Computed values

HfTiMnFe in P4mm, No. 99; DFT-r2SCAN; ε2 at 3 eV excluding the intraband (Drude) term 16; ε2 at 5 eV excluding the intraband (Drude) term 9.8
LaIrPtIn₅ in Imm2, No. 44; DFT-r2SCAN; ε2 at 3 eV excluding the intraband (Drude) term 15; ε2 at 5 eV excluding the intraband (Drude) term 7.6
Hf3ZrZn2 in P4/mmm; DFT-r2SCAN; ε2 at 0.5 eV excluding the intraband (Drude) term 49; ε2 at 0.75 eV excluding the intraband (Drude) term 38; ε2 at 1 eV excluding the intraband (Drude) term 31; ε2 at 1.25 eV excluding the intraband (Drude) term 29; ε2 at 1.5 eV excluding the intraband (Drude) term 30; ε2 at 2 eV excluding the intraband (Drude) term 21
SrIr2PdGa4 in R-3m; DFT-r2SCAN; ε2 at 0.5 eV excluding the intraband (Drude) term 53; ε2 at 0.75 eV excluding the intraband (Drude) term 27; ε2 at 1 eV excluding the intraband (Drude) term 27; ε2 at 1.25 eV excluding the intraband (Drude) term 23; ε2 at 1.5 eV excluding the intraband (Drude) term 25; ε2 at 2 eV excluding the intraband (Drude) term 16
Sr₂Pd₄Sn₃Bi in P4̄m2, No. 115; DFT-r2SCAN; ε2 at 3 eV excluding the intraband (Drude) term 6.1; ε2 at 5 eV excluding the intraband (Drude) term 6.7
Sr₃Pd₂Sn₃ in Cmcm, No. 63; DFT-r2SCAN; ε2 at 0.5 eV excluding the intraband (Drude) term 41; ε2 at 0.75 eV excluding the intraband (Drude) term 31; ε2 at 1 eV excluding the intraband (Drude) term 21; ε2 at 1.25 eV excluding the intraband (Drude) term 16; ε2 at 1.5 eV excluding the intraband (Drude) term 15; ε2 at 2 eV excluding the intraband (Drude) term 14
Ni₅RuZn₄ in P4/mmm, No. 123; DFT-r2SCAN; ε2 at 0.5 eV excluding the intraband (Drude) term 148; ε2 at 0.75 eV excluding the intraband (Drude) term 57; ε2 at 1 eV excluding the intraband (Drude) term 41; ε2 at 1.25 eV excluding the intraband (Drude) term 32; ε2 at 1.5 eV excluding the intraband (Drude) term 25; ε2 at 2 eV excluding the intraband (Drude) term 21
Y5Sc3S8 in R-3m; DFT-r2SCAN; ε2 at 0.5 eV excluding the intraband (Drude) term 12; ε2 at 0.75 eV excluding the intraband (Drude) term 4.1; ε2 at 1 eV excluding the intraband (Drude) term 2.5; ε2 at 1.25 eV excluding the intraband (Drude) term 2.1; ε2 at 1.5 eV excluding the intraband (Drude) term 1.8; ε2 at 2 eV excluding the intraband (Drude) term 1.4